Calculated properties

## tetragonal SnSi3 (space group P-4m2, #115), +1.5% biaxial strain in the (001) plane, other dimensions held
GGA-PBE results
calculated smallest direct gap: 0.473 eV

## CuAu-ordered Ga2PAs, +2.25% biaxial strain in the (001) plane
GGA-PBEsol results
calculated smallest direct gap: 0.732 eV
experiment: GaP0.5As0.5 (alloy, F-43m): smallest direct gap 2.04 eV (polycrystal, 1e+17 carriers per cm³, 300 K, electroreflectance)

## trigonal BeAl2C2 (space group P-3m1, #164)
DFT-LDA results
calculated smallest direct gap: 3.000 eV

## GaP (gallium phosphide), -0.8% biaxial strain in the (001) plane
GW (G0W0@LDA) results
calculated smallest direct gap: 2.713 eV
experiment: unstrained GaP (zincblende, F-43m): smallest direct gap 2.78 eV (300 K, at zone centre)